{"formula": "WGaCN", "sg": "P3m1", "xc": "AM05", "N(E) within ~0.2 eV of EF [states/eV per atom]": 0.240, "average Fermi velocity [10⁵ m/s]": 4.520}
{"formula": "ZrSc", "sg": "Pmma", "case": "1 + 1 superlattice", "xc": "DFT-r2SCAN", "average volume per atom [Å³ per atom]": 23.8}
{"formula": "WVHf", "sg": "P3m1", "xc": "DFT-r2SCAN", "basal-plane resistivity scaling figure of merit (ρ0λ) [10⁻¹⁶ Ω m²]": 12.19, "bulk resistivity × MFP, c direction [10⁻¹⁶ Ω m²]": 6.112}
{"formula": "NbYSe4", "sg": "C2/c", "case": "under biaxial strain of +1% in the (010) plane", "xc": "DFT-r2SCAN", "average volume per atom [Å³ per atom]": 25.2}
{"formula": "Al2ScB2N5", "sg": "Imm2", "xc": "DFT-HSE06", "calculated electronic band gap [eV]": 2.95}
{"formula": "Fe6SiGe2", "sg": "P-62m", "xc": "MACE-MPA-0 (machine-learned potential)", "lowest optical phonon frequency at Γ (imaginary shown as negative) [cm^-1]": 70.91}
{"formula": "MoTi5", "sg": "P4/mmm", "xc": "PET-MAD-S 1.6 (machine-learned potential)", "average volume per atom [Å³ per atom]": 17.1}
{"formula": "PdSr3Ba2", "sg": "C2/m", "xc": "DFT (LDA)", "N(E) within ~0.4 eV of EF [states/eV per atom]": 1.062}